Computed values

With r2SCAN, we obtain for rhombohedral Ag2SnGeBr6 (space group R3, no. 146) (-4.5% uniaxial strain along [0001], other dimensions held) a lowest ω_opt(Γ) (< 0 if imaginary) of 26.24 cm-1.
Calculations on tetragonal platinum(II) sulfide (space group P4_2/mmc, no. 131) (-2.4% biaxial strain in the (110) plane) with r2SCAN yield a lowest ω_opt(Γ) (< 0 if imaginary) of 108.4 cm-1.
With rev-vdW-DF2, we obtain for tetragonal Hf2CrIn (space group P4/mmm, no. 123) a lowest ω_opt(Γ) (< 0 if imaginary) of 80.73 cm-1.
With LDA, we obtain for rhombohedral InAl3AsSb3 (space group R3m, no. 160) a lowest ω_opt(Γ) (< 0 if imaginary) of 38.54 cm-1.
With PET-OMat-S (machine-learned potential), we obtain for Cd3Hg2Se5 (space group R3m) (-1% biaxial strain in the (10-10) plane) a lowest ω_opt(Γ) (< 0 if imaginary) of 17.70 cm-1.
With r2SCAN+D3(BJ), we obtain for hexagonal Sb2Te (+3% biaxial strain in the (0001) plane) a lowest ω_opt(Γ) (< 0 if imaginary) of 24.54 cm-1.
Calculations on orthorhombic strontium aluminate (space group Ama2, no. 40) with PBEsol yield a lowest ω_opt(Γ) (< 0 if imaginary) of -29.87 cm-1, a relative permittivity εr (electronic contribution, averaged over directions) of 2.959 and a n_avg (long-wavelength limit, mean over directions) of 1.720. Experimentally, SrAl2O4 (P21) has a refractive index of 1.649 (at 589 nm, least principal value).
Calculations on Cd3HgSe2Te2 (space group P3m1) with PBEsol yield a lowest ω_opt(Γ) (< 0 if imaginary) of 19.81 cm-1, a mean phonon thermal conductivity κph at a temperature of 300 K of 1.584 W/(m·K), a phonon thermal conductivity κph in the plane normal to c at 300 K of 1.688 W/(m·K), a lattice thermal conductivity in the c direction at 300 K of 1.374 W/(m·K) and an isotopically pure lattice thermal conductivity κ_pure at 300 K, averaged over x, y and z of 1.596 W/(m·K).
Calculations on orthorhombic Mo3Ru2Cu3 (space group Amm2, no. 38) with PBEsol yield a lowest ω_opt(Γ) (< 0 if imaginary) of 77.44 cm-1.
With HSE06, we obtain for tetragonal SnHg2MgTe4 (space group I-4, no. 82) a lowest ω_opt(Γ) (< 0 if imaginary) of 22.98 cm-1.
Calculations on tetragonal LaAuO (space group P4/nmm, no. 129) with SevenNet-0 (machine-learned potential) yield a lowest ω_opt(Γ) (< 0 if imaginary) of 35.65 cm-1.
Calculations on orthorhombic FeRhCo4 (space group Amm2, no. 38) with PBEsol yield a lowest ω_opt(Γ) (< 0 if imaginary) of 130.5 cm-1.
Calculations on orthorhombic CdZnSeTe (space group I2_12_12_1, no. 24) (at 8 GPa) with PBEsol yield a lowest ω_opt(Γ) (< 0 if imaginary) of 14.20 cm-1.
With rev-vdW-DF2, we obtain for cubic As3BN4 (space group P-43m, no. 215) a lowest ω_opt(Γ) (< 0 if imaginary) of -184.5 cm-1.
With PBEsol, we obtain for FeCoNi2 (space group P4/mmm) (+2% biaxial strain in the (001) plane) a lowest ω_opt(Γ) (< 0 if imaginary) of 200.5 cm-1.
With r2SCAN, we obtain for Cs4AuCuAs2 (space group C2/m) (-1.5% uniaxial strain along [100]) a lowest ω_opt(Γ) (< 0 if imaginary) of 33.41 cm-1, a relative permittivity εr (electronic contribution, averaged over directions) of 6.317 and a n_avg (long-wavelength limit, mean over directions) of 2.513.
Calculations on tetragonal cadmium selenide (space group I4/m, no. 87) with PBEsol+D3 yield a lowest ω_opt(Γ) (< 0 if imaginary) of 22.31 cm-1.
With r2SCAN, we obtain for triclinic Cs3RbAs4H4 (space group P1, no. 1) (at 1 GPa) a lowest ω_opt(Γ) (< 0 if imaginary) of 40.02 cm-1.
Calculations on trigonal B5Al3P5As3 (space group P3m1, no. 156) with PET-OMAD-S (machine-learned potential) yield a lowest ω_opt(Γ) (< 0 if imaginary) of 45.14 cm-1.
Calculations on hcp silver (+2.25% shear strain between [0001] and [11-20]) with HSE06 yield a lowest ω_opt(Γ) (< 0 if imaginary) of 68.77 cm-1.
With r2SCAN, we obtain for InGaN2 (space group P3m1) a lowest ω_opt(Γ) (< 0 if imaginary) of 107.8 cm-1.
Calculations on Ba3MoO6 (space group C2/m) with PBEsol yield a lowest ω_opt(Γ) (< 0 if imaginary) of 57.15 cm-1, a relative permittivity εr (electronic contribution, averaged over directions) of 4.949 and a n_avg (long-wavelength limit, mean over directions) of 2.225.
With HISS, we obtain for orthorhombic Ir2AuZn3 (space group Cmmm, no. 65) a lowest ω_opt(Γ) (< 0 if imaginary) of 76.81 cm-1.
With r2SCAN+rVV10, we obtain for trigonal Sn3PtS6Se2 (space group P3m1, no. 156) a lowest ω_opt(Γ) (< 0 if imaginary) of 16.36 cm-1.